First-principles data

Calculations on the band of the skeletal bend at N bonded to two C and two Cu (mixed with the rock of CH3 bonded to N; the higher in wavenumber of 2 such; one mode per cell) at the reacting site after the step SiMe3(NMe2) → SiMe3* + NMe2* on bare Cu(111) surface (cell area 0.9 nm²) with GGA-PBEsol (remark: such values missed their lab check in r2SCAN+rVV10; the product may have lower forms) yield a harmonic wavenumber of 476 cm-1.

Calculations on the formation of surface-bound EtCp and one O adatom from the adsorbed ring species cyclo[C(CH2CH3)(O)CHCHCHCH] on Ir(100) with rev-vdW-DF2 (remark: this method missed its lab check) yield an activation barrier from the adsorbed reactant of 0.59 eV.

Calculations on the v_O–N_O pair in theta-aluminium oxide (most stable configuration on the diffusion path) with HSE (remark: a rival form or path lies close; not checked against measurements) yield a relaxation volume (charge -1, Fermi level at the valence band top) of 1.6 Å³ and a relaxation volume (charge -1, Fermi level at the conduction band bottom) of -5.6 Å³.

With ωB97M-V/SMD//B3LYP-D4 with no outer waters, we obtain for the aqueous conversion of [Mn(C2H4NO2)(OH)(H2O)3] (distorted octahedral, sextet, ligand bound by 1 amine N and 1 carboxyl O) to [Mn(C2H4NO2)(OH)(H2O)] (tetrahedral, sextet, ligand bound by 1 amine N and 1 carboxyl O) (balanced by liquid water; ligand, in any protonation state: glycinate) (remark: not checked against measurements) a standard Gibbs energy change at 25 °C of 7.3 kJ/mol.

With harmonic transition-state theory on RPBE//rev-vdW-DF2, we obtain for the surface reaction Nb(CH3)3Cl2(a) → Nb(CH3)2Cl2(a) + CH3(a) on Si-terminated NbSi2(10-12) with I preadsorbed at 5.2 atoms nm⁻² (surface cell area 1.53 nm²) (remark: the layer rearranges into a higher form than its reference, and a lower one may exist; may be too fast, as any rise to the separated fragments isn't counted) a log10 of the reaction probability per collision from the gas (300 °C, if the layer doesn't block it) of -47.1.

Calculations on one C atom captured by the Si monovacancy in titanium disilicide (Cmcm) (lowest-energy Si site, C coordinated by 2 Si and 2 Ti, vacancy formation energy included, C from CH4 with H2 released, Si referenced to the pure element) with r²SCAN+rVV10 on rescaled r²SCAN geometries (remark: not checked against measurements) yield a solution energy (without zero-point energy) of 3.24 eV and a solution energy (with zero-point energy from r2SCAN) of 2.65 eV.

Calculations on an ordered monolayer of the sulfonic acid C8H18O3S (R-SO3H → RSO3* + ½ H2, R = octyl) on clean NiAl(110) surface (4.33 molecules/nm², 1 per cell) with rev-vdW-DF2 yield a number of gauche bonds in the tails of 0 per cell, a mean number of bonds to the surface of 2 per molecule and a mean bond length from the molecule's O to the surface's Al of 1.92 Å.

With PBE0-D3(BJ)//ωB97X-D3(BJ), we obtain for the gas-phase dissociative ionization e⁻ + S(NMe2)2 → S(NMe2) + NMe2⁺ (rearranged) + 2 e⁻ (remark: not checked against measurements) a thermochemical threshold energy at 0 K of 7.85 eV.

With r²SCAN on HSE06 geometries, we obtain for the Y_Hf–F_O pair in monoclinic hafnium dioxide (charge -1, spin 1/2, on the O site with 3 Hf at a mean 2.08 Å, about C1 symmetry, nucleus: Hf with 7 O at 2.07 to 2.25 Å, 3.19 Å from the atom with the most spin) (remark: hardly checked against measurements for such a metal; the orbital term is left out, and may be large; the isotropic part lacks core polarization) an isotropic ¹⁷⁷Hf hyperfine coupling a of -25.3 MHz and an axial ¹⁷⁷Hf hyperfine coupling b (A∥ = a + 2b) of 5.20 MHz.

Calculations on an O atom (bonded to 3 In and 1 Ga; 3.04 Å from the defect) at an O vacancy (charge +2; the missing O was bonded to 2 In and 1 Ga; nearest metals In at 2.0 Å, In at 2.3 Å, Ga at 2.5 Å, In at 3.1 Å and In at 3.4 Å) in amorphous In-Ga-Zn oxide (In:Ga:Zn = 2:1:1) with LAK on r²SCAN geometries (remark: such values missed their lab check; a learned potential made the glass; includes a lasting rearrangement of the glass) yield a quadrupole coupling C_Q of ¹⁷O of 1.81 MHz.

Calculations on an O atom (neighbours Ga at 1.93 Å (which has 3 O), Zn at 2.06 Å (5 O), In at 2.11 Å (6 O), In at 2.30 Å (6 O); 3.07 Å from the defect) at an O vacancy (charge 0; the missing O was bonded to 1 In, 1 Ga and 1 Zn; nearest metals Ga at 1.7 Å, Zn at 1.9 Å, In at 2.4 Å, Zn at 3.0 Å and Zn at 3.5 Å) in amorphous In-Ga-Zn oxide (In:Ga:Zn = 4:2:3) with r²SCAN (remark: not checked against measurements; a learned potential made the glass; with the core hole its sign may differ) yield an initial-state O 1s binding-energy shift (relative to its element's mean in the defect-free film) of -0.07 eV and an initial-state O 1s binding-energy shift (relative to the same atom without the defect) of -0.26 eV.

Calculations on loss of CH3 from adsorbed Al(CH3)2Cl, giving Al(CH3)Cl* and CH3*, on Al-terminated Al3Ta(110) already carrying 8.6 CH3O per nm² (surface cell area 1.4 nm²) with RPBE//rev-vdW-DF2 (remark: an adsorbed state may be short-lived; the layer has a lower arrangement that the search missed; the surface itself rearranges; the layer rearranges into a higher form than its reference, and a lower one may exist; the reactant is unbound in this method, so this means little) yield an activation barrier from the adsorbed reactant of 2.51 eV.

With r²SCAN with semicore states, we obtain for a Ga atom (bonded to 5 O at 1.83 to 2.05 Å) in amorphous oxide with a metal composition of In:Ga:Zn = 1:2:1 (quenched structure 5, no defects) (remark: such values missed their lab check; a learned potential made the glass) a quadrupole coupling C_Q of ⁷¹Ga of -22.3 MHz.

With G0W0@ωB97X-D3(BJ)//ωB97X-D3(BJ), we obtain for gaseous ZnMe(SiMe3) (name: methyl(trimethylsilyl)zinc) (remark: not checked against measurements) a binding energy of occupied level 8 (counted from the highest, with levels of like energy grouped) of 16.4 eV, a binding energy of occupied level 9 (counted from the highest, with levels of like energy grouped) of 16.5 eV, a binding energy of occupied level 10 (counted from the highest, with levels of like energy grouped) of 21.7 eV and a binding energy of occupied level 11 (counted from the highest, with levels of like energy grouped) of 22.7 eV.

Calculations on the reaction N2* → 2 N* on Al-terminated D023-ZrAl3(110) with RPBE//rev-vdW-DF2 (remark: not checked against measurements) yield a reaction energy (each species adsorbed separately) of -1.90 eV.

Calculations on Si-site-doped SiGe (F-43m) with 7.3×10²⁰ Zn atoms per cm³ (3.12% of that sublattice) (atomically ordered alloy, neutral dopants on a regular lattice, r2SCAN cell of the dopant-free crystal, SOC off) with r²SCAN (remark: not checked against measurements) yield a shift of the valence band edge on doping (aligned at the host's cores) of 0.258 eV, a spectral weight kept by the valence band edge of 83 %, a share of the valence band edge on Zn of 5.9 %, a shift of the conduction band edge on doping (aligned at the host's cores) of 0.085 eV, a spectral weight kept by the conduction band edge of 98 % and a share of the conduction band edge on Zn of 0.7 %.

With LAK on r²SCAN geometries, we obtain for an O atom (bonded to 4 In; to 3 In and 1 Zn without the defect; 3.90 Å from the defect) at an O vacancy (charge +2; the missing O was bonded to 2 In and 2 Zn; nearest metals In at 2.1 Å, Zn at 2.4 Å, In at 2.5 Å, Zn at 2.7 Å and Zn at 2.9 Å) in amorphous oxide with a metal composition of In:Ga:Zn = 5:1:3 (remark: such values missed their lab check; a learned potential made the glass; includes a lasting rearrangement of the glass) a quadrupole coupling C_Q of ¹⁷O of 2.65 MHz.

With DD-r²SCAN, we obtain for the point defect Si_Sn in tetragonal rutile tin(IV) oxide (total spin moment of 1 μB in the +1 charge state and 0 μB in the 0 charge state) (remark: such values missed their lab check) a vertical emission energy if radiative (electron capture at charge +1) of 1.38 eV, a vertical photoionization energy (electron release from charge 0) of 3.97 eV and a vertical photoionization energy (hole release from charge +1) of 2.60 eV.

With r²SCAN, we obtain for a Ga atom (bonded to 4 O; 2.92 Å from the defect) at interstitial H (charge -1; as a hydroxyl; nearest metals Ga at 2.2 Å, Ga at 2.2 Å, Zn at 2.4 Å, Ga at 2.9 Å and Ga at 3.1 Å) in amorphous gallium zinc oxide with an atomic Ga:Zn ratio of 2:1 (remark: such values missed their lab check; a learned potential made the glass; metals trap two of the electrons) a quadrupole coupling C_Q of ⁷¹Ga of -15.9 MHz and a field-gradient asymmetry η of 0.48.

With RPBE//rev-vdW-DF2, we obtain for breakdown of CH2C(CH2)NC already adsorbed on Ni/Si-terminated NiSi(111) into CH2CCH2* and CN* (remark: not checked against measurements) a reaction energy (each species adsorbed separately) of -0.38 eV.

With HSE, we obtain for interstitial C near the interface of SiO2 on 4H-SiC(1-100) (1.0 Å into the amorphous SiO2 from interface 2, bonded to 1 C + 3 Si at charge +2, bonded to 1 C + 2 Si at charge -2) (remark: one site in one model; includes a wider rearrangement of the stack; the defect moves or rebonds away from this site; not converged with the cell's size; its depth differs with its charge; this method missed its lab check; includes rebonding) a mass-weighted displacement ΔQ between the charge states (+2/0) of 14.9 amu^½ Å.

With PBEsol ΔSCF on r²SCAN+rVV10 geometries, we obtain for an N atom (in C8H20N2OTa; bonded to C and Ta) of the adsorbed product of the step O-Ta(NtBu)(NEt2)2* + H2O → O-Ta(NtBu)(NEt2)(OH)* + HNEt2 (earlier: Ta(NtBu)(NEt2)3 binds at O-H and loses NEt2 as HNEt2) on am-InGaZnO4 with a surface OH concentration of 6.9 per nm² (surface concentration Γ = 0.86 nm⁻²) (remark: not checked against measurements; one small patch, and a learned potential made the glass; the surface is metastable, as it has a lower form; the product may have lower forms) a core-level N 1s binding-energy shift (relative to N bonded to C and Ta in gaseous Ta(NtBu)(NEt2)3) of -0.76 eV.

Calculations on the N_O–Mo_In pair in bixbyite indium sesquioxide (charge +1, spin 1/2, on the In site with 6 O at a mean 2.19 Å, about C1 symmetry, nucleus: In with 6 O at 2.12 to 2.27 Å, 3.4 Å from the atom with the most spin) with PBEsol on HSE06 geometries (remark: not a gapped ground state in this method; the isotropic part lacks core polarization) yield an isotropic ¹¹⁵In hyperfine coupling a of 281 MHz and an axial ¹¹⁵In hyperfine coupling b (A∥ = a + 2b) of 4.14 MHz.

Calculations on Co(CH2CHCH2)(CO)3* on CoSi2(111) (Si-terminated) with 6.1 I per nm² pre-adsorbed (surface cell area 1.49 nm²) with rev-vdW-DF2 (remark: the search may have missed a lower arrangement of the layer) yield a longest Co-C bond length within the adsorbate of 2.12 Å, a longest C-C bond length within the adsorbate of 1.42 Å and a longest C-O bond length within the adsorbate of 1.16 Å.

With rev-vdW-DF2, we obtain for SiH3SiH2 adsorbed on Si-terminated NiSi2(111) precovered with 5.2 CH2CHCH2 per nm² (1.15 nm² cell) (remark: the surface itself rearranges; the layer rearranges into a higher form than its reference, and a lower one may exist; the layer has a lower arrangement that the search missed; the search may have missed a lower arrangement of the layer) a shortest bond from adsorbate Si to surface Si of 2.32 Å, a shortest bond from adsorbate Si to surface Ni of 2.67 Å, a shortest bond from adsorbate H to surface Ni of 1.66 Å, a longest Si-H bond length within the adsorbate of 1.59 Å and a Si-Si bond length within the adsorbate of 2.37 Å.

Calculations on the reaction Si-H* + InMe2(dmp) → Si-InMe(dmp)* + CH4 (ligand exchange on a hydrogen-ended surface; dmp = 3-dimethylaminopropyl) on H-terminated Si(100)-(2×1) with one H per dimer atom (1.18 nm² supercell) with HSE06-D3(BJ)//r²SCAN+rVV10 with a ωB97M-V cluster correction (remark: not checked against measurements; includes a rearrangement after desorption) yield an overall barrier (largest rise from any state to a later one, desorption included) of 1.58 eV.

With HSE, we obtain for the Ta_Zr–La_Zr pair in baddeleyite (zirconium oxide) (charge -1, spin 1/2, about C1 symmetry, nucleus: Zr with 7 O at 2.02 to 2.29 Å, 3.96 Å from the atom with the most spin) (remark: not checked against measurements) a quadrupole coupling eQVzz/h of ⁹¹Zr of -30.3 MHz and a field-gradient asymmetry η of 0.56.

With harmonic transition-state theory on RPBE//rev-vdW-DF2, we obtain for the reaction CF3C(O)2CC(CF3)O* → CC(CF3)O* + CF3C(O)O* on Rh(100) a log10 of the forward rate constant in s⁻¹ (200 °C) of 8.2, a log10 of the forward rate constant in s⁻¹ (300 °C) of 9.1, a log10 of the forward rate constant in s⁻¹ (400 °C) of 9.8 and a log10 of the backward rate constant in s⁻¹ (300 °C, per site at unit coverages) of -5.2.

Calculations on Si on In's site next to a vacancy of P in zinc-blende InP (F-43m) (charge 0, Cs symmetry, local vibrational mode: the highest of 6) with r²SCAN yield a harmonic wavenumber of 376 cm-1, a harmonic wavenumber (64-site cell, one k-point) of 372 cm-1 and a harmonic wavenumber (³⁰Si in place of ²⁸Si at the defect's Si) of 371 cm-1.

With r²SCAN+rVV10, we obtain for a gain peak (mostly the antisymmetric deformation of CH3 bonded to three Mo) in the infrared difference spectrum (after less before, reacting groups only, field normal to the surface, 20 cm-1 line width) of the step Pt(MeCp)Me3 → Pt(MeCp)Me2* + Me* on bare Mo(110) surface (cell area 1.1 nm²) (remark: not checked against measurements; other bonds also changed, which the equation doesn't show; the product may have lower forms) an infrared intensity gained (per cell, as that of one line of the same height) of 2.7 km/mol.

Calculations on SiH(SiH3)(OH)-SiH3 + OH⁻ + N(CH3)4⁺ (aqueous Si–Si cleavage, Si cluster model) (3 extra explicit H2O, [preassociated etchant] = 1 M, associative mechanism) with LC-ωPBE-D3(BJ)/SMD//B3LYP-D4 (remark: this method missed its lab check) yield a Gibbs energy barrier at 25 °C (largest rise from the reactants or any minimum reached first) of 53.1 kJ/mol and a log10 of the Eyring rate per bond in s⁻¹ (25 °C, 1 mol/L of preassociated etchant) of 3.5.

Calculations on an O atom (bonded to 2 In and 2 Zn; 3.47 Å from the defect) at interstitial H (charge +1; as a hydroxyl; nearest metals Zn at 2.4 Å, Zn at 2.5 Å, Zn at 2.6 Å, Ga at 2.9 Å and Zn at 3.2 Å) in amorphous oxide with a metal composition of In:Ga:Zn = 2:1:3 with HSE06 on r²SCAN geometries (remark: such values missed their lab check; a learned potential made the glass; includes a lasting rearrangement of the glass; the sign means little, as η is near 1) yield a quadrupole coupling C_Q of ¹⁷O of -2.39 MHz.